Computed values

Compound  Case  Functional  Remark  Mean bond length of F bound to 3 cations (inside the film) [Å]  Mean Bader charge of F bound to 3 cations (inside the film) [e]
unsupported (101) nanosheet comprising 8 cationic layers of orthorhombic Pca21-HfO2  polar c axis, F⁻ adsorption on the positive face and F-for-O substitution on the negative face, 2 of each per 36 Å² surface cell  r2SCAN+rVV10  not checked against measurements; it may have no barrier to the lower form; only metastable  2.26  -0.80